Within HSE06, the (11-20) face of cesium lanthanum telluride (CsLaTe2) (R3m, No. 160) (7.0 Å slab) is found to have a theoretical smallest direct gap of 2.026 eV.
Within HSE06, a neutral Ti vacancy in MgZr3Ti2 (P4/mmm) (24-atom cell, from the pure elements) (remark: doubtful: it includes the strain energy of another functional's geometry) is found to have a formation energy E_f of 2.2 eV.
Os substituting for Fe (site 3 of 6) in Fe15GaAl4 (P4/mmm) (3.33% Os) was studied in BEEF-vdW, where its density of states within about 0.4 eV of the Fermi energy equals 0.642 states/eV per atom, its degree of spin polarisation around EF equals -38.44 %, its net spin magnetic moment per cell equals 68.55 μ_B and its largest on-site spin moment equals 2.495 μ_B.
Within HSE06, a Ba substitutional on Mg in geikielite (MgTiO3) (1 in every 14 substituted) is found to have a theoretical largest eigenvalue gap in the neighborhood of the Fermi level of 5.037 eV and a theoretical electronic gap between occupied and empty levels of 5.037 eV. Experiment gives undoped MgTiO3 (geikielite, R-3) a band gap of 3.7 eV.
intermetallic SrCu2Al3 (Cmcm, No. 63) was studied in r2SCAN, where its a equals 10.51 Å, its lattice constant b equals 8.099 Å and its unit-cell parameter c equals 5.156 Å.
Within r2SCAN+rVV10, the (0 0 1) face of cobalt germanide (Co2Ge) (P4/nmm, No. 129) (5.8 Å slab) is found to have an E_surf of 1.4 J m⁻².
Within r2SCAN, a Sn substitutional on Ga (next to 8 Ga and 4 Hf) in intermetallic HfZrGa6 (P4/mmm, No. 123) (1 in every 24 substituted) is found to have a density of states within about 0.4 eV of the Fermi energy of 0.412 states/eV per atom.
Hf2VSe3Te3 (Cm, No. 8) was studied in r2SCAN+D3(BJ), where its cell volume per atom equals 27 Å3/atom.